Np₂CrCl₈ (space group C2/m, No. 12)
functional: r2SCAN+U+rVV10
m*e (∥ layers): 28 m0
electron DOS effective mass: 9.1 m0
conduction-band effective DOS at 300 K: 6.9e+20 cm^-3
E(next same-spin CB) − E(lowest CB): 0.92 eV
opposite-spin CB edge relative to the overall CB minimum: 0.22 eV
effective mass of a hole (m*h): 4.7 m0

MgCePN (space group R3̄m, No. 166)
functional: r2SCAN
NN Ce–N separation: 2.21 angstrom
NN Mg–P separation: 2.48 angstrom